Computed values

DFT (r2SCAN) run on Hf3N2 [R3m] finished: energy of formation = -1.5 eV per atom